At the r2SCAN+rVV10 level, Ag$_2$CaI$_6$Sr [R-3, rhombohedral] shows a V$_{zz}$ at the Ag nucleus of 13.4 ×10²¹ V/m², a η$_Q$(Ag) of 0.00, a V$_{zz}$ at the Sr nucleus of 0.30 ×10²¹ V/m², a η$_Q$(Sr) of 0.00, an absolute value of the nuclear quadrupole coupling constant of strontium of 2.21 MHz and a highest Sr NQR frequency of 0.368 MHz.
At the r2SCAN level, AuRhTa$_2$ [I4/mmm, tetragonal] shows a CIELAB lightness L* of 82, an a* of -1, a b* (CIELAB color) of 9 and a C* value in CIELAB color space of 9.
At the r2SCAN level, La$_2$ScZn$_3$ [P6$_3$/mmc, hexagonal] shows a n(Zn 3d) per atom summed over filled states of 9.9 and a centroid of the occupied Zn 3d PDOS (E$_F$ = 0) of -7.04 eV.
At the r2SCAN level, AuCaGa$_2$Pd [P4/nmm, tetragonal] shows an absorption cross section per particle volume (C$_{abs}$/V) for a small sphere immersed in water, 400 to 700 nm of 26 μm²/μm³ and an absorption cross section per particle volume (C$_{abs}$/V) for a small sphere immersed in water, 700 to 1350 nm of 4.1 μm²/μm³.
According to r2SCAN, Cu$_2$O$_5$Y$_2$ [Pnma, orthorhombic] has a V$_{zz}$ at the Y nucleus of 8.54 ×10²¹ V/m² and a η$_Q$(Y) of 0.51.
At the r2SCAN level, MgZrN2 [I41/amd] shows an ab-plane effective electron mass of 0.21 m0 and an electron effective mass along the c axis of 1.5 m0.
At the r2SCAN level, MoRu$_4$Sc$_3$ [P4/mmm, tetragonal] shows an E$_{form}$ of -0.45 eV atom⁻¹.
According to r2SCAN, La5Ir2 [C2/c] has a net spin moment with SOC of 0.37 μB per formula unit.
At the r2SCAN level, Na$_2$O$_6$OsTl$_2$ [C2/m, monoclinic] shows a m$_e$* at 8° from c of 0.12 m0, an effective electron mass at 8° to the a* axis of 1.9 m0 and an electron mass parallel to the b-axis of 2.6 m0.
At the r2SCAN level, μ-Nb6Fe7 [R-3m] shows an average volume of niobium atoms by Bader partitioning of 15.7 Å³ and an average volume of iron atoms by Bader partitioning of 13.4 Å³.
According to r2SCAN, V4InC3 [P63/mmc] has an unscreened free-carrier plasma energy ħω_p of 2.47 eV, a lowest bare plasma energy over all polarisations of 1.34 eV, a lowest-energy plasmon of 12.77 eV, a −Re(ε)/Im(ε) at a wavelength of 633 nm of 0.06, a solar absorptivity of the opaque material of 43 % and a VLT (10 nm film) of 23 %.
At the r2SCAN+rVV10 level, Tl2CuRhBr6 [Fm-3m] shows a Rh–Br nearest-neighbor distance of 2.51 Å, a Cu–Br nearest-neighbor distance of 2.57 Å and a Tl–Br nearest-neighbor distance of 3.59 Å.
At the r2SCAN level, AlHfNiPd [P-3m1, trigonal] shows an E$_{form}$ of -0.74 eV atom⁻¹.
According to r2SCAN+rVV10, Br$_4$Cl$_2$HfRb$_2$ [C2/m, monoclinic] has an energy separation between the two highest valence bands of 0.16 eV.
At the r2SCAN+U level, Be$_2$F$_8$PuTl [P-1, triclinic] shows a mean net atomic charge of Tl from Bader analysis of 0.92 e, a mean net atomic charge of Be from Bader analysis of 1.78 e, a mean net atomic charge of Pu from Bader analysis of 2.38 e and a mean net atomic charge of F from Bader analysis of -0.86 e.
At the r2SCAN level, CsRb2CdF5 [Immm] shows an E$_{form}$ of -2.79 eV atom⁻¹.
According to r2SCAN, HfPtScZn [F-43m, cubic] has a Hf–Pt nearest-neighbor distance of 2.86 Å, a Sc–Pt nearest-neighbor distance of 2.86 Å and a Sc–Zn nearest-neighbor distance of 2.86 Å.
At the HSE06 level, AcAgSSe [R-3m, rhombohedral] shows a calculated direct band gap of 2.38 eV, a calculated band gap including spin-orbit coupling of 2.27 eV and a calculated spin-orbit-corrected direct band-gap energy of 2.27 eV.
At the r2SCAN level, Bi$_2$CdO$_6$ [P321, trigonal] shows an electron effective mass m$_n$* (density of states) of 0.16 m0, a N$_C$ (300 K) of 1.6e+18 cm⁻³, an energy separation between the two lowest conduction bands of 2.59 eV, a m$_h$ of 6.5 m0, a hole density-of-states effective mass of 10 m0 and an effective density of states in the valence band at 300 K of 7.9e+20 cm⁻³.
At the r2SCAN shifted to the HSE06 gap level, BInNa$_2$S$_4$ [I-4, tetragonal] shows a direct optical absorption onset E$_{onset}$ at 1 μm⁻¹ of 3.70 eV, a calculated energy difference ΔE (absorption onset minus band gap) of 0.10 eV, a direct optical absorption onset E$_{onset}$ at 10 μm⁻¹ of 4.33 eV, a direct-transition absorption coefficient α(589 nm) of 0.00 per μm and a photovoltaic efficiency limit of a 0.5 μm film from direct optical transitions of 0.6 %.
At the r2SCAN level, Y2Mg6Zr [P6/mmm] shows an average volume of yttrium atoms by Bader partitioning of 27.7 Å³, an average volume of magnesium atoms by Bader partitioning of 16.3 Å³ and an average volume of zirconium atoms by Bader partitioning of 63.5 Å³.
According to r2SCAN, Cu$_3$Rh [Pm-3m, cubic] has a n(Rh 4d) per atom summed over filled states of 8.6, a centroid of the occupied Rh 4d PDOS (E$_F$ = 0) of -2.20 eV, a n(Cu 3d) per atom summed over filled states of 9.7 and a centroid of the occupied Cu 3d PDOS (E$_F$ = 0) of -2.63 eV.
At the r2SCAN+rVV10 level, Cs4U(SCN)8 [P4/n] shows a mean net atomic charge of Cs from Bader analysis of 0.87 e, a mean net atomic charge of U from Bader analysis of 2.74 e, a mean net atomic charge of C from Bader analysis of 0.48 e, a mean net atomic charge of N from Bader analysis of -1.45 e and a mean net atomic charge of S from Bader analysis of 0.20 e.
According to r2SCAN, Al$_3$Ir [P4$_2$/mnm, tetragonal] has an average volume of iridium atoms by Bader partitioning of 41.0 Å³ and an average volume of aluminum atoms by Bader partitioning of 9.2 Å³.